Computed values

α-cristobalite SiO2(101) with 4.9 single silanols per nm², after adding 2.5 HCl per nm², one impact of a neutral 50 eV Ar atom, incident along the normal, aimed at a point 0.1 Å from the highest Si atom, on a line that passes 1.16 Å from H 0.5 Å above the top and 0.81 Å from O 0.1 Å below the top, slab at 0 K, depths below the host's highest atom, negative above it / r²SCAN molecular dynamics (remark: the slab is thin for this impact; one trajectory, not a mean) / projectile depth d(t = 0.8 fs) -3.85 Å / projectile depth d(t = 5 fs) -3.20 Å / projectile depth d(t = 9.2 fs) -2.55 Å / projectile depth d(t = 13.4 fs) -1.90 Å / projectile depth d(t = 17.6 fs) -1.27 Å / projectile depth d(t = 20.3 fs) -0.92 Å
a free-standing (011) film of 5 cation layers cut from polar orthorhombic (Pmn21) HfO2, indexed on a 3.4 × 5.1 × 3.8 Å cell, with 1 HF taken up on each face per 43 Å² cell, faces named by its polarization as cut / r²SCAN on r²SCAN+rVV10 geometries (remark: not checked against measurements; the film left that phase as it relaxed, and what it became depends on the search) / surface excess energy per unit area relative to the parent crystal and gaseous HF at 0 K, averaged over both sides 0.103 J m-2 / energy above the monoclinic bulk (space group P21/c), with HF referenced to the free molecule at 0 K 153.0 meV per cation